DFT results

InGaZnO$_{4}$ with an amorphous structure, In atom (bonded to 6 O at 2.13 to 2.21 Å), defect-free, melt-quenched sample 6
functional: LAK on r2SCAN geometries
remark: such values missed their lab check, which had only other elements; a learned potential made the glass
quadrupole coupling C_Q of ¹¹⁵In: 88 MHz